{"compound": "GaIn3As3P at +2% strain", "method": "DFT (PBEsol)", "energy relative to the constituent binaries [meV per atom]": 33.9}
{"compound": "H2 Li1 O4 V1", "space_group": "P21", "method": "r2SCAN meta-GGA", "magnetic moment [μ_B/atom]": 0.0}
{"compound": "Ni-doped Al Σ5(210) GB (2 dopant atoms)", "method": "Our DFT code (PBE)", "grain-boundary energy γGB [J m⁻²]": -0.255, "interfacial separation energy [J m⁻²]": 2.04, "GB expansion [angstrom]": 0.596}
{"compound": "jadeite (NaAlSi2O6)", "space_group": "C2/c", "method": "r2SCAN meta-GGA", "theoretical bandgap [eV]": 6.3}
{"compound": "Eu1 F1 Ge1", "space_group": "R-3m", "method": "r2SCAN meta-GGA", "mass per unit volume [g/cm^3]": 6.66, "cohesion energy [eV per atom]": 4.63, "density of states at the Fermi level [per eV per atom]": 0.03}
{"compound": "Co2 Ni1 Ta1", "space_group": "Ama2", "method": "r2SCAN meta-GGA", "remark": "the magnetic order is undecided", "magnetic moment [μ_B/atom]": 0.0}
{"compound": "O6 Pb1 Ti2", "space_group": "P-31m", "method": "r2SCAN+rVV10", "V/N [Å3/atom]": 11}
{"compound": "F3 Y1(11-20) surface", "space_group": "P63/m", "method": "r2SCAN meta-GGA", "E_surf [J m⁻²]": 0.6}
{"compound": "+0.3%-strained GaAs with silicon doping of 1×10¹³ cm⁻³", "method": "VASP (r2SCAN)", "remark": "the next with an even envelope", "energy difference between the ground state and the next level [meV]": 12.2}
{"compound": "Cu1 Pb3 Y5", "space_group": "P63/mcm", "method": "DFT (PBE)", "mass per unit volume [g/cm^3]": 7.62, "E_compound − E_competing phases [meV per atom]": 2, "cohesion energy [eV per atom]": 4.24, "density of states at the Fermi level [per eV per atom]": 0.81}
{"compound": "CoNi3B4", "space_group": "Amm2", "system": "(211) surface", "method": "PET-MAD", "transition-state energy ETS for dissociative adsorption of H2O (ML force field for both relaxation and energies) [eV]": 0.30, "adsorption energy of intact H2O from a machine-learned potential, with geometries optimized by the same potential [eV]": -0.49, "co-adsorption energy of neighbouring H2O fragments from a machine-learning interatomic potential at its own optimised geometries [eV]": -0.93}
{"compound": "B2 ThTe(211) surface", "method": "DFT (PBE)", "work function Φ [eV]": 3.0}
{"compound": "CsHf3Bi2Sb3", "space_group": "P63/mmc", "method": "r2SCAN+rVV10", "mass per unit volume [g/cm^3]": 8.48, "E_compound − E_competing phases [meV per atom]": 146, "cohesion energy [eV per atom]": 4.23, "density of states at the Fermi level [per eV per atom]": 0.44}
{"compound": "Mg1 Pd3", "space_group": "P63/mmc", "method": "r2SCAN meta-GGA", "mass per unit volume [g/cm^3]": 9.35, "E_compound − E_competing phases [meV per atom]": 22, "cohesion energy [eV per atom]": 3.95, "density of states at the Fermi level [per eV per atom]": 1.13}
{"compound": "P1 Te2 Zr2", "space_group": "P-3m1", "method": "r2SCAN meta-GGA", "V/N [Å3/atom]": 26}
{"compound": "F8 Pd1 Sn1(100) surface", "space_group": "C2", "method": "rev-vdW-DF2", "E_surf [J m⁻²]": 0.3}